DFT results

With optB88-vdW, we obtain for GaIn3TeSe3 (Pm, monoclinic) a ΔEf of -0.44 eV/atom.

Calculations on Ta3Co (P4/mmm) with HSE yield a ΘD (elastic) of 260.0 K.

Calculations on Zr2TiN3 (Immm) with r²SCAN yield a ΔEf of -1.89 eV/atom.

Calculations on RuLiBr4 (I-4, tetragonal) with r²SCAN (remark: doubtful: a missing or small moment may come from starting with too little spin, or none) yield a net magnetic moment μ of 0.17 μB per atom.